DFT results

formula & case & functional & remark & core-level Zn 2p binding-energy shift (relative to its element's mean in the defect-free film) [eV] \\
\hline
amorphous InGaZnO4 (cooled at 270 K/ps) & Zn atom (neighbours O at 1.88, 1.95, 2.02 and 2.17 Å; nearest metal Ga at 2.83 Å), defect-free, quenched sample 1 & HSE06 ΔSCF on r²SCAN geometries & not checked against measurements; a learned potential made the glass & 0.15 \\